Simulation summary

ZnGeN2 (space group P3m1, No. 156), O incorporated on the N sublattice (O_N) (next to 1 Ge and 3 Zn), substituted fraction x = 1/18 / PBE / energy of substitution: -2.68 eV
MgCdSn2O6 (space group R3, No. 146), Cu incorporated on the Mg sublattice (Cu_Mg), substituted fraction x = 1/4 / PBEsol (remark: doubtful: it includes the strain energy of another functional's geometry) / energy of substitution: 5.58 eV
Pt2PbO4 (space group P-1, No. 2), Ag incorporated on the Pt sublattice (Ag_Pt) (site 3 of 4), substituted fraction x = 1/8 / PBEsol / energy of substitution: 1.07 eV
BN (space group F-43m, No. 216), C incorporated on the N sublattice (C_N), substituted fraction x = 1/27 / MACE-MPA-0 (machine-learned potential) / energy of substitution: 2.68 eV
Na2Re2AsP (space group P4mm), Te substituting for P, under +3% of biaxial strain in the (001) plane, 1 in 4 / PET-OMat-S (machine-learned potential) / energy of substitution: 1.29 eV
Cs2AgSbCl6 (space group I4/mmm), Br substituting for Cl, 1 in 18 / r2SCAN (remark: doubtful: it includes the strain energy of another functional's geometry) / energy of substitution: 0.30 eV
ordered Sn0.2Si0.8C (space group P3m1, No. 156), Al incorporated on the Sn sublattice (Al_Sn), substituted fraction x = 1/4 / PBE (remark: doubtful) / energy of substitution: -2.32 eV
ordered CdAs0.5P1.5 (space group C2, No. 5), Ag incorporated on the Cd sublattice (Ag_Cd), substituted fraction x = 1/8 / LDA (remark: doubtful: it includes the strain energy of another functional's geometry) / energy of substitution: 0.91 eV